DFT results

crystal & symmetry & method & result \\
\hline
monoclinic PaCa$_3$Na$_2$Te$_6$ & No. 12 & r2SCAN+rVV10 & nearest neighbours (Pa–Te) 3.09 Å; nearest neighbours (Ca–Te) 3.14 Å; nearest neighbours (Na–Te) 3.19 Å \\
orthorhombic AgMg$_3$La & No. 62 & DFT-r2SCAN & nearest neighbours (Mg–Ag) 2.76 Å; nearest neighbours (La–Ag) 3.30 Å \\
triclinic Hf$_{15}$BaO$_{31}$ & No. 1 & DFT-r2SCAN & nearest neighbours (Hf–O) 1.96 Å; nearest neighbours (Ba–O) 2.46 Å \\
monoclinic Bi$_4$ZrScCa$_2$ & No. 10 & r2SCAN+rVV10 & nearest neighbours (Zr–Bi) 3.00 Å; nearest neighbours (Sc–Bi) 3.01 Å; nearest neighbours (Ca–Bi) 3.20 Å \\
Na2GdTbO4 & I-4m2 & DFT-r2SCAN & nearest neighbours (Tb–O) 2.29 Å; nearest neighbours (Gd–O) 2.33 Å; nearest neighbours (Na–O) 2.33 Å \\
rhombohedral Mg$_2$Ba$_2$RbF$_9$ & No. 160 & DFT-r2SCAN & nearest neighbours (Mg–F) 1.93 Å; nearest neighbours (Ba–F) 2.67 Å; nearest neighbours (Rb–F) 2.83 Å \\
trigonal Ac$_2$O$_2$Se & No. 164 & DFT-r2SCAN & nearest neighbours (Ac–O) 2.50 Å; nearest neighbours (Ac–Se) 3.25 Å \\
CaAlF6 & Fm-3m & DFT-r2SCAN & nearest neighbours (Al–F) 1.79 Å; nearest neighbours (Ca–F) 2.25 Å \\
tetragonal Ag$_4$Mg$_4$Ba & No. 87 & DFT-r2SCAN & nearest neighbours (Mg–Ag) 2.70 Å; nearest neighbours (Ba–Ag) 3.58 Å \\
monoclinic Au$_2$La$_5$ & No. 15 & DFT-r2SCAN & nearest neighbours (La–Au) 3.06 Å \\
monoclinic RuTl$_2$Br$_6$ & No. 12 & r2SCAN+rVV10 & nearest neighbours (Ru–Br) 2.47 Å; nearest neighbours (Tl–Br) 3.37 Å \\
LaCe2YN4 & P2/m & DFT-r2SCAN & nearest neighbours (Ce–N) 2.47 Å; nearest neighbours (Y–N) 2.51 Å; nearest neighbours (La–N) 2.60 Å \\